Computed values

Crystal, Symmetry, Method, Cell volume per atom [A^3/atom]
NiPdAl₂, #225, DFT (r2SCAN), 13.1